DFT results

formula  symmetry  system  theory  magnetic moment per atom [μB per atom]
tetragonal ScTaRuFe(110)  P4mm  8.7 Å thin film  RPBE  0.13